Task: estimate the PET-MAD-S 1.6 (machine-learned potential) result for a substitutional platinum impurity at the iridium site in intermetallic Hf$_{3}$Ir$_{2}$CuAl$_{3}$ (space group P31m, no. 157) (substituted fraction x = 1/6).
Answer: substitution energy E$_{sub}$ -0.22 eV

Task: estimate the r²SCAN result for the intermetallic Ta$_{2}$MoFe(110) surface (space group Fm$\bar{3}$m, no. 225) (thickness t = 6.6 Å) (remark: doubtful).
Answer: average nearest-neighbor distance ⟨d$_{NN}$⟩ 2.632 Å, geometric slab thickness excluding atomic radii 4.393 Å and shortest interatomic distance 2.560 Å

Task: estimate the TM result for Se substituting for Ta (site 2 of 2) in 6R-TaS2 (space group R3m) (1 in 8).
Answer: DOS within ~0.4 eV of E$_{F}$ 0.405 states/eV per atom

Task: estimate the GGA-PBEsol result for a substitutional phosphorus impurity at the selenium site in Cu$_{2}$CdSnS$_{2}$Se$_{2}$ (space group Fmm2, no. 42) (substituted fraction x = 1/8).
Answer: calculated occupied-unoccupied gap 0.000 eV